DFT results

Ta2Si [I4/mcm, No. 140], +2.4% biaxial strain in the (110) plane | DFT-r2SCAN (remark: without LO-TO splitting) | maximum zone-center phonon frequency (no LO-TO splitting) 422 cm⁻¹
SrRhGa [P4/nmm, No. 129], -0.75% biaxial strain in the (001) plane | DFT-HSE06 | calculated band gap 0.0 eV
Pb2Sn2Se3Te [Cm] | r2SCAN+rVV10 | volume per atom 29 A^3/atom
SrCuO6I [P312, No. 149] | AM05 (remark: doubtful) | volume per atom 14 A^3/atom
Cs2Be2BrCl5 [Cm, No. 8] | DFT-r2SCAN | average nearest-neighbor distance for chlorine atoms 2.000 Å | average nearest-neighbor distance for bromine atoms 2.265 Å
Ba3Zn2O5 [Immm, No. 71] | PBEsol+D3(BJ) (remark: doubtful: the gap is so narrow that the bands may be inverted) | conduction-band effective mass 0.38 m_e
Y3AlN [Pm-3m, No. 221] | DFT-r2SCAN | intrinsic resistivity at 300 K 25 micro-ohm cm
MgCuSi [P4/nmm, No. 129] | DFT-PBEsol | B0 89 GPa
Ag5Cu3 [P4/mmm], +1.5% uniaxial strain along [110] | DFT (LDA) | calculated band gap 0.0 eV
In4GaAlP6 [P3m1, No. 156] | optB88-vdW | volume per atom 25 A^3/atom
RbKPdBr4 [Pmmm, No. 47], at 6 GPa | TASK | calculated band gap 1.5 eV
V2MoN3 [R32], on the lattice of Ta2MoN3 | r2SCAN-L | near-Fermi-level density of states (DOS, window half-width ≈ 0.2 eV) 0.555 states/eV per atom
RbKCaH4 [I4mm, No. 107], +5.4% shear strain between [001] and [100] | DFT-r2SCAN | static dielectric constant 11
In3P2Sb [Imm2, No. 44], on the lattice of In3P2As | DFT-HSE06 | calculated Eg (direct) 1.002 eV
Ta2Mo [C2/m] | DFT-PBEsol (remark: doubtful: it relaxed to a cell whose proportions differ from the given one's by over 8%) | bulk resistivity × MFP, basal plane 5.590 10⁻¹⁶ Ω m² | ρλ figure of merit for c-axis transport 9.263 10⁻¹⁶ Ω m²
ordered Ba0.5Sr0.5Al2 [Imm2, No. 44] | DFT-HSE06 | near-Fermi-level density of states (DOS, window half-width ≈ 0.2 eV) 0.118 states/eV per atom